1. gas-phase reaction Al(nPr)3 → AlH(nPr)2 + propene: transition-state theory on CCSD(T)//PBE0-D3(BJ) (remark: not checked against measurements) log10 of the high-pressure rate constant in s⁻¹ (200 °C) -0.1, log10 of the high-pressure rate constant in s⁻¹ (300 °C) 2.3, log10 of the high-pressure rate constant in s⁻¹ (400 °C) 4.0
2. gas-phase reaction e + VOF₃ → VF₃ + O⁺ + 2e: B2GP-PLYP-D3(BJ)//ωB97X-D3(BJ) (remark: not checked against measurements) thermochemical threshold energy at 0 K 19.89 eV
3. elementary step cyclo[CCH₂CH₂CHCHCH₂CH₂CH]* + O* -> cyclo[CCCH₂CH₂CHCHCH₂CH₂]* + OH* on the Ru(0001) surface: optB88-vdW//rev-vdW-DF2 (remark: the same calculation in rev-vdW-DF2 missed its lab check) activation barrier from the separately adsorbed reactants 1.13 eV
4. free-standing rutile (P42/mnm) TiO₂(110) slab with 6 cation layers, bare: r2SCAN+rVV10 (remark: not checked against measurements) spacing between cation layers 1 and 2 (counted from the surface, mean of both faces) 3.251 Å, spacing between cation layers 2 and 3 (counted from the surface, mean of both faces) 3.323 Å, spacing between cation layers 3 and 4 (counted from the surface, mean of both faces) 3.233 Å
5. isolated system of one neutral fluorine atom and one neutral molybdenum atom, lowest electronic state found, relative to the separate atoms: scalar-relativistic PBE0 (remark: not checked against measurements) interaction energy (0.5 Å apart) 766.7 eV, interaction energy (0.6 Å apart) 424.6 eV, interaction energy (0.7 Å apart) 233.8 eV, interaction energy (0.8 Å apart) 131.9 eV, interaction energy (0.9 Å apart) 76.64 eV, interaction energy (1 Å apart) 45.41 eV
6. α-Al2O3 [R-3c], interstitial Fe, charge +2: HSE on-site force constant of Fe (softest direction) 36.7 eV/Å², on-site force constant of Fe (intermediate direction) 36.7 eV/Å², on-site force constant of Fe (stiffest direction) 40.1 eV/Å²
7. IrH(PF₃)₂ adsorbate on the Al/Ir-terminated IrAl(110) facet: optB88-vdW//rev-vdW-DF2 (remark: the same calculation in rev-vdW-DF2 missed its lab check) formation energy (against Ir(s), HF(g), PH3(g) and H2(g)) -5.82 eV
8. PH₃ adsorbed on the hydroxylated monoclinic ZrO₂ (1̄11) surface (4.5 bridging OH/nm²), coverage 0.75 per nm², intact: r2SCAN+rVV10 deformation energy of the surface 0.06 eV, deformation energy of the adsorbate 0.03 eV, interaction energy of the deformed adsorbate and surface -0.69 eV, nonlocal dispersion term of the adsorption energy -0.19 eV, zero-point energy change on adsorption 0.06 eV, highest harmonic wavenumber of the adsorbate 2453 cm-1
9. a-InGaZnO₄ obtained at a quenching rate of 270 K ps⁻¹, O atom (bonded to 3 In and 1 Zn; 2.73 Å from the defect) at interstitial H (charge -1; as H on metal; nearest metals In at 1.8 Å, In at 1.9 Å, In at 2.6 Å, Zn at 3.2 Å and In at 3.6 Å): r²SCAN (remark: such values missed their lab check; a learned potential made the glass; usually not the lowest form at this charge) quadrupole coupling C_Q of ¹⁷O -2.76 MHz, field-gradient asymmetry η 0.84
10. CH₃CH₂CH₂CH₃ adsorbed on the Si-terminated TiSi(210) surface (b < c < a): detailed balance with unit sticking on r2SCAN+rVV10//rev-vdW-DF2 (remark: the same calculation in rev-vdW-DF2 missed its lab check on binding energies) log10 of the desorption rate constant in s⁻¹ (200 °C) 10.8, log10 of the desorption rate constant in s⁻¹ (300 °C) 11.6, log10 of the desorption rate constant in s⁻¹ (400 °C) 12.2
11. amorphous oxide with a metal composition of In:Ga:Zn = 3:1:1, In atom (bonded to 6 O at 2.10 to 2.28 Å), defect-free, quenched sample 1: r²SCAN (remark: such values missed their lab check, which had only other elements; a learned potential made the glass) quadrupole coupling C_Q of ¹¹⁵In -223 MHz, field-gradient asymmetry η 0.49
12. one Zn atom filling a monovacancy 2.4 Å beneath the Al(111) surface: BEEF-vdW on rescaled rev-vdW-DF2 geometries (remark: the same calculation in rev-vdW-DF2 missed its lab check on pure metals) substitution energy (Zn taken from solid Zn, Al returned to solid Al) 0.12 eV, segregation energy (from the like site 4.7 Å deep, negative if this site is favored) -0.02 eV
13. IL-type (ilmenite) LaLuO₃, stress-free: GGA-PBEsol (remark: not checked against measurements; the ilmenite-type cell's phonons weren't tested) energy relative to the perovskite phase 371.1 meV per formula unit
14. amorphous HfO2 on amorphous In2O3, O atom (bonded to 4 Hf at 2.15 to 2.24 Å; 5.1 Å into the amorphous HfO2 from the interface) in a stack: PBEsol ΔSCF on HSE06 geometries (remark: atoms' shifts narrowly missed their lab check; one small model of the interface; includes this model's interface dipole) core-level O 1s binding-energy shift (relative to the mean line inside the amorphous In2O3) 0.26 eV, initial-state part of the O 1s shift (relative to the mean line inside the amorphous In2O3) -0.15 eV, final-state (screening) part of the O 1s shift (relative to the mean line inside the amorphous In2O3) 0.41 eV
15. amorphous oxide with a metal composition of In:Ga:Zn = 10:1:1, In atom (bonded to 5 O; 3.96 Å from the defect) at interstitial H (charge -1; as a hydroxyl; nearest metals Ga at 2.4 Å, In at 2.4 Å, Zn at 2.6 Å, In at 2.8 Å and In at 3.1 Å): LAK on r2SCAN geometries (remark: such values missed their lab check, which had only other elements; a learned potential made the glass; metals trap two of the electrons, and in HSE06 such forms are almost never as stable as charge +1; includes a lasting rearrangement of the glass) quadrupole coupling C_Q of ¹¹⁵In 241 MHz
16. seventh transition state in the aqueous cleavage of the Si-N bond of Si(NH2)2F-NHSiH3 (a cluster model of silicon nitride) by water (helped by H2PO4⁻), 3 further explicit waters, etchant at 1 mol/L, associative path; at this point: H transfer: B3LYP-D4/C-PCM Si-N distance (bond to the leaving group) 1.874 Å, magnitude of the imaginary frequency 860 cm-1
17. IrCl(ads) on O-precovered Ir(111) with an O areal density of 9.7 × 10^14 cm⁻², 1.03 nm² cell: rev-vdW-DF2 (remark: the layer rearranges into a higher form than its reference, and a lower one may exist; the search may have missed a lower arrangement of the layer) shortest bond from adsorbate Ir to surface Ir 2.64 Å, Ir-Cl bond length within the adsorbate 2.22 Å
18. Cl adatom layer on TiN(100) terminated by both N and Ti atoms, 1.07 nm² cell: rev-vdW-DF2 (remark: a forced packing, past saturation) work function (13.0 per nm²) 5.79 eV, mean Bader charge per adsorbate (13.0 per nm²) -0.44 e, work function (14.9 per nm²) 5.52 eV, mean Bader charge per adsorbate (14.9 per nm²) -0.40 e
19. free-standing monolayer h-BN hosting O at one B site beside one missing N atom: HSE (remark: the same atoms are lower as another defect; not checked against measurements) formation energy when neutral (from O2 gas, α-B and N2 gas) 9.51 eV
20. Zn(NH₂)(g) dissociating to Zn(g) and NH₂(g): CCSD(T)//ωB97X-D3(BJ) (remark: not checked against measurements) bond dissociation energy at 0 K 1.05 eV
21. gas-phase ion-pair formation e⁻ + GaMeF2 → GaMeF⁺ + F⁻ + e⁻: PBE0-D3(BJ)//ωB97X-D3(BJ) (remark: not checked against measurements) thermochemical threshold energy at 0 K 9.40 eV
22. the reactant complex of the gas-phase ligand exchange Mo(CH2CHCH2)Cp(CO)2 + AlH3 → MoHCp(CO)2 + AlH2(CH2CHCH2), singlet: ωB97M-V//ωB97X-D3(BJ) (remark: not checked against measurements) enthalpy at 298 K relative to the separated reactants -54.6 kJ/mol
23. V_O near the interface of SiO₂ on Si₀.₅Ge₀.₅(001), Si₀.₅Ge₀.₅ lattice-matched in plane to Si, 5.6 Å into the amorphous SiO2 from interface 2, at a site bonded to 2 Si: HSE (remark: one site in one model) net spin moment (charge state 0) 0.00 μB, shortest distance across the vacancy, Si-Si (charge state 0) 2.47 Å
24. a-HfO₂ (6.7 OH/nm²), tetrakis(dimethylamido)hafnium adsorbed on a full inhibitor layer of 2,2,6,6-tetramethyl-3,5-heptanedione (enol) (bound by Hthd + OH* → C11H19O2* + H2O; 1.7 per nm²), 1.19 nm² cell, gas at 10 Pa: transition-state theory on optB88-vdW//r2SCAN+rVV10 (remark: not checked against measurements; one patch of a glass that a learned potential made; with estimated vibrations) log10 of the equilibrium fractional coverage by the intact molecule, ignoring reactions (250 °C) -7.3